DFT results

2H-SnS2 (P-3m1) / rev-vdW-DF2 / volume: 23.0 Å³/atom
RuCuAl4 (P4/mmm), (101) surface, 6.7 Å film / LDA / calculated band gap: 0.00 eV
ZnSiP2 (R3m) / PBEsol / lattice constant a: 3.770 Å / lattice constant c: 18.38 Å / density: 3.422 g/cm³ / mean distance to the nearest neighbour: 2.244 Å / shortest distance between two atoms: 2.173 Å [experiment: ZnSiP2 (I-42d): density 3.39 g/cm³ (X-ray)]
cotunnite-type SrH2, Li_i[0], 24-atom cell / PBE (remark: doubtful: the moment doesn't fit the electron count, so bands are partly filled on this k-mesh) / calculated widest gap near the Fermi level: 2.930 eV / calculated gap between filled and empty levels: 0.000 eV
Ti6Hf2CN7 (I4/mmm), Pb_Ti (next to 1 C and 5 N), 1 in 12 / PBE / density of states within about 0.4 eV of the Fermi level: 0.387 states/eV per atom
Cd3MgS2Se2 (Cm), (010)-oriented surface, 8.4 Å film / PBEsol / surface energy: 0.40 J/m2
Mo2SSeTe2 (P3m1), Mo_Te[0] (site 1 of 2), 24-atom cell / HSE06@PBE / calculated widest gap near the Fermi level: 0.435 eV / calculated gap between filled and empty levels: 0.435 eV / net spin moment of the cell: 2 μB / largest spin moment on one atom: 1.209 μB
eta-Hf3N2, (11-20)-oriented surface, 6.4 Å film / rev-vdW-DF2 / work function: 3.44 eV
BiInAsSb (R3m) / LDA (remark: doubtful) / mean Fermi velocity: 9.549 10⁵ m/s
molybdenum tungsten selenide (MoWSe4) (P-6m2), S_Se (next to 3 Mo), 1 in 16 / LDA (remark: doubtful: it includes the strain energy of another functional's geometry) / substitution energy: -0.53 eV
hafnium titanium oxide (HfTiO4) (P21212), (010)-oriented surface, 5.1 Å film / HSE06 / calculated band gap: 4.54 eV [experiment: HfTiO4 (orthorhombic, Pbcn): optical gap 3.42 eV (nanostructure, nanocrystalline sputtered film, allowed indirect transition, optical transmission)]
WNbS3Se (Cm) / PBE+D3(BJ) / formation energy: -0.97 eV/atom
tantalum copper sulfide (TaCuS2) (P63mc), Hf_Ta, 1 in 8 / PBE / substitution energy: -1.17 eV
Sn2GeSi, (010) film, about 8 Å thick (on the ordered crystal's own axes), with C for the outermost Ge / PBEsol / calculated band gap: 0.00 eV
GeSb2Te4 (R-3m), (10-11)-oriented surface, 3.7 Å film / PET-OMAD-S (machine-learned potential) / surface energy: 0.41 J/m2
HfZr2WO8 (P-4m2) / LDA / volume: 10.3 Å³/atom